Computed values

Within HISS, TiSnS2Se2 (space group Cm) (uniaxial [010] strain of -2.4%, laterally clamped) is found to have a N(E) within ~0.2 eV of EF of 0.108 states/eV per atom.